PbSn<sub>2</sub>HgTe<sub>4</sub> (#74) (Imma-ordered, unlike-pair fraction 62%) was studied in SOGGA, where its near-Fermi-level density of states (DOS, window half-width ≈ 0.4 eV) equals 0.365 states/eV per atom.

Ni8Zr5Ti3 (I4/mmm) (+2.25% shear strain between [100] and [001]) was studied in OFR2, where its near-Fermi-level density of states (DOS, window half-width ≈ 0.4 eV) equals 1.117 states/eV per atom.

Within optB88-vdW, Sr<sub>2</sub>NiTaO<sub>6</sub> (#225) (ferromagnetic) is found to have a near-Fermi-level density of states (DOS, window half-width ≈ 0.4 eV) of 0.180 states/eV per atom, a spin polarization ratio near the Fermi energy of 75.17 % and a maximum atom-resolved spin moment of 0.841 μB.

MoCoGe (#62) (at p = 6 GPa) was studied in WC, where its near-Fermi-level density of states (DOS, window half-width ≈ 0.4 eV) equals 0.892 states/eV per atom.

Sc7Ni2Te2 (Imm2) (-1.5% uniaxial strain along [100]) was studied in HSE06 hybrid DFT, where its near-Fermi-level density of states (DOS, window half-width ≈ 0.4 eV) equals 0.583 states/eV per atom, its strain-induced change in total energy equals 1.635 meV per atom and its uniaxial stress σ (positive in tension) equals -1.673 GPa.

CuGa<sub>2</sub>Te<sub>4</sub> (#40) was studied in r²SCAN+rVV10, where its near-Fermi-level density of states (DOS, window half-width ≈ 0.4 eV) equals 0.351 states/eV per atom and its ΔE vs. I-42m order equals 0.084 meV per atom.

Ta<sub>2</sub>MoPd<sub>9</sub> (#123) (under biaxial strain of +3.6% in the (001) plane) was studied in MVS, where its near-Fermi-level density of states (DOS, window half-width ≈ 0.4 eV) equals 0.664 states/eV per atom, its spin polarization ratio near the Fermi energy equals 38.80 % and its maximum atom-resolved spin moment equals 2.768 μB.

Within OFR2, V<sub>5</sub>Re<sub>6</sub>Si (#65) is found to have a near-Fermi-level density of states (DOS, window half-width ≈ 0.4 eV) of 0.464 states/eV per atom.

AgAu<sub>2</sub>Al<sub>3</sub>In (#38) was studied in r2SCAN meta-GGA, where its near-Fermi-level density of states (DOS, window half-width ≈ 0.4 eV) equals 0.355 states/eV per atom.

Within BLYP, Zr2TiV6Mn3 (Immm) (+1% uniaxial strain along [001]) is found to have a near-Fermi-level density of states (DOS, window half-width ≈ 0.4 eV) of 1.089 states/eV per atom.

Ag<sub>9</sub>InSn<sub>2</sub> (#187) was studied in LDA (VWN), where its near-Fermi-level density of states (DOS, window half-width ≈ 0.4 eV) equals 0.317 states/eV per atom.

Within TASK, C10H10AgN2S8 (P-1) is found to have a near-Fermi-level density of states (DOS, window half-width ≈ 0.4 eV) of 0.162 states/eV per atom.

Cr<sub>3</sub>GaC<sub>2</sub> (#194) was studied in r2SCAN meta-GGA, where its near-Fermi-level density of states (DOS, window half-width ≈ 0.4 eV) equals 0.448 states/eV per atom, its spin polarization ratio near the Fermi energy equals 44.31 %, its Hill shear modulus equals 112.3 GPa, its aggregate Young's modulus Y (VRH) equals 279.1 GPa, its elastic constant C<sub>11</sub> equals 347.2 GPa and its elastic constant C<sub>12</sub> equals 117.3 GPa.

Nb4GaS8 (F-43m) (at 8 GPa) was studied in HSE06 hybrid DFT, where its near-Fermi-level density of states (DOS, window half-width ≈ 0.4 eV) equals 0.377 states/eV per atom.

Within r2SCAN meta-GGA, CdHgSe2 (Imma) is found to have a near-Fermi-level density of states (DOS, window half-width ≈ 0.4 eV) of 0.206 states/eV per atom and a ΔE vs. P4/mmm order of -3.585 meV per atom.

Within DFT-LDA, W2Re2S5Te3 (P3m1) (+1% biaxial strain in the (0001) plane) is found to have a near-Fermi-level density of states (DOS, window half-width ≈ 0.4 eV) of 0.379 states/eV per atom.

Sn3CGe2 (P-4m2) (+1.5% uniaxial strain along [001]) was studied in HSE06 hybrid DFT, where its near-Fermi-level density of states (DOS, window half-width ≈ 0.4 eV) equals 0.082 states/eV per atom.

Sb<sub>6</sub>SeS<sub>5</sub> (#1) was studied in r²SCAN+D3(BJ), where its near-Fermi-level density of states (DOS, window half-width ≈ 0.4 eV) equals 0.096 states/eV per atom.

Mo<sub>2</sub>W<sub>2</sub>PdPt<sub>7</sub> (#25) (under biaxial strain of +0.75% in the (001) plane) was studied in BEEF-vdW, where its near-Fermi-level density of states (DOS, window half-width ≈ 0.4 eV) equals 0.588 states/eV per atom.

Within TM, Co9ZnGa2 (P4/mmm) (-1.5% biaxial strain in the (001) plane) (remark: doubtful: the cells may be in different spin or electronic states, so their differences needn't come from the stated change) is found to have a near-Fermi-level density of states (DOS, window half-width ≈ 0.4 eV) of 1.211 states/eV per atom and a spin polarization ratio near the Fermi energy of -80.00 %.

Within SCAN+rVV10, BaPdAgBiSb (#28) is found to have a near-Fermi-level density of states (DOS, window half-width ≈ 0.4 eV) of 0.383 states/eV per atom.

Within DFT-LDA, Ir<sub>4</sub>Rh<sub>4</sub>Zn<sub>4</sub>Al<sub>3</sub>Ge (#111) is found to have a near-Fermi-level density of states (DOS, window half-width ≈ 0.4 eV) of 0.241 states/eV per atom.

Ni3Pd3AgBi (Amm2) (no spin) was studied in HISS, where its near-Fermi-level density of states (DOS, window half-width ≈ 0.4 eV) equals 0.578 states/eV per atom.

Cu<sub>4</sub>Cd<sub>3</sub>GeBi<sub>4</sub> (#215) was studied in DFT-LDA, where its near-Fermi-level density of states (DOS, window half-width ≈ 0.4 eV) equals 0.324 states/eV per atom.

Within OFR2, WTi2CN2 (No. 107) (at 8 GPa) is found to have a near-Fermi-level density of states (DOS, window half-width ≈ 0.4 eV) of 0.392 states/eV per atom.

Within r2SCAN meta-GGA, MnWB (P4/mbm) (on the lattice of MoWB) is found to have a near-Fermi-level density of states (DOS, window half-width ≈ 0.4 eV) of 0.479 states/eV per atom, a spin polarization ratio near the Fermi energy of 2.05 % and a maximum atom-resolved spin moment of 3.551 μB.

Within HSE06 hybrid DFT, Ag2CdSnSe3Te (Ama2) is found to have a near-Fermi-level density of states (DOS, window half-width ≈ 0.4 eV) of 0.170 states/eV per atom.

ScMn<sub>6</sub>Al<sub>2</sub>Ge<sub>4</sub> (#187) (spins antiparallel between neighbouring (10-11) planes) was studied in r2SCAN meta-GGA, where its near-Fermi-level density of states (DOS, window half-width ≈ 0.4 eV) equals 0.515 states/eV per atom and its maximum atom-resolved spin moment equals 2.407 μB.

ordered Sc<sub>4</sub>Sn<sub>0.5</sub>Ge<sub>1.5</sub>N (#38) was studied in DFT-LDA, where its near-Fermi-level density of states (DOS, window half-width ≈ 0.4 eV) equals 0.654 states/eV per atom.

Rh<sub>4</sub>AuMg<sub>3</sub> (#141) (at p = 10 GPa) was studied in r2SCAN meta-GGA, where its near-Fermi-level density of states (DOS, window half-width ≈ 0.4 eV) equals 0.748 states/eV per atom.

NbTa<sub>5</sub>Mo<sub>6</sub> (#71) (at p = 3 GPa) was studied in BEEF-vdW, where its near-Fermi-level density of states (DOS, window half-width ≈ 0.4 eV) equals 0.740 states/eV per atom.

Within vdW-DF3-opt2, Ba<sub>4</sub>TeSI<sub>2</sub> (#2) is found to have a near-Fermi-level density of states (DOS, window half-width ≈ 0.4 eV) of 0.471 states/eV per atom.